DFT results

At the r2SCAN+U level, Sr2MnNbO6 (C2/c) shows a mean net atomic charge of Sr from Bader analysis of 1.63 e, a mean net atomic charge of Mn from Bader analysis of 1.86 e, a mean net atomic charge of Nb from Bader analysis of 2.81 e and a mean net atomic charge of O from Bader analysis of -1.32 e.
At the hybrid DFT (HSE06) level, Li4Dy3TmTe8 (R-3m) (remark: 4f levels left out) shows a calculated band gap including spin-orbit coupling of 1.25 eV.
At the DFT (r2SCAN) level, Y₇Rh₂Se₂ (Imm2) shows a density of states at the Fermi energy of 0.57 per eV per atom.
According to DFT (r2SCAN), CaRh₃Sb₂ (C2/m) has a worst-axis resistivity scaling figure of merit ρ0 × λ of 89.2 ×10⁻¹⁶ Ω m².
According to DFT (r2SCAN), NdCu₄Au (F-43m) has a density of states at the Fermi energy of 0.40 per eV per atom.
According to r2SCAN+U, CsPuVCl₆ (P312) has a V–Cl nearest-neighbor distance of 2.52 Å, a Pu–Cl nearest-neighbor distance of 2.74 Å and a Cs–Cl nearest-neighbor distance of 3.49 Å.
According to r2SCAN+rVV10, Ca₃Th₂PuP₆ (C2/m) has a magnitude of the Pu spin magnetic moment with spin-orbit coupling of 4.04 μ_B.
According to DFT (r2SCAN), Au₃Ge₂Sb₂ (C2/m) has a L* of 86, an a* coordinate in CIELAB color space of 0.00, a b* value of 2 and a CIE 1976 a,b chroma of 2.
According to DFT (r2SCAN), HfFeP (Pnma) has a mean net atomic charge of Hf from Bader analysis of 1.54 e, a mean net atomic charge of Fe from Bader analysis of 0.05 e and a mean net atomic charge of P from Bader analysis of -1.60 e.
At the DFT (r2SCAN) level, ScV₃O₉ (C2/c) shows a number of 3d electrons per scandium atom in filled states of 1.1, a mean energy of the filled scandium 3d states measured from the valence band edge of -2.50 eV, a number of 3d electrons per vanadium atom in filled states of 2.9, a mean energy of the filled vanadium 3d states measured from the valence band edge of -3.07 eV, a number of 2p electrons per oxygen atom in filled states of 4.8 and a mean energy of the filled oxygen 2p states measured from the valence band edge of -1.97 eV.
According to DFT (r2SCAN), Y2PtGeSi (C2/m) has a mean net atomic charge of Y from Bader analysis of 1.66 e, a mean net atomic charge of Pt from Bader analysis of -1.74 e, a mean net atomic charge of Ge from Bader analysis of -1.41 e and a mean net atomic charge of Si from Bader analysis of -0.17 e.
At the DFT (r2SCAN) level, ε-Ti₂N (P4₂/mnm) shows an average Bader volume of Ti of 12.5 Å3 and an average Bader volume of N of 11.9 Å3.